Calculated properties

titanium bismuth selenide (TiBiSe2) (P-6m2) by HSE06 (remark: doubtful: it includes the strain energy of another functional's geometry) => enthalpy of formation -0.88 eV/atom
Zr-Cu-Zn compound Zr2CuZn6 (P-3m1) by r²SCAN+SOC => enthalpy of formation -0.24 eV/atom
NiNb2S4TeSe (P-1) by PBEsol (remark: doubtful: it includes the strain energy of another functional's geometry) => enthalpy of formation -0.81 eV/atom
Co5NiCu4 (P3m1) by r²SCAN-L (remark: doubtful: it includes the strain energy of another functional's geometry) => enthalpy of formation 0.08 eV/atom